Simulation summary

According to DFT-PBEsol, carbon volume diffusion in crystalline fcc rhodium (remark: the same calculation in r2SCAN missed its lab check) has a migration barrier of the interstitial C of 1.82 eV.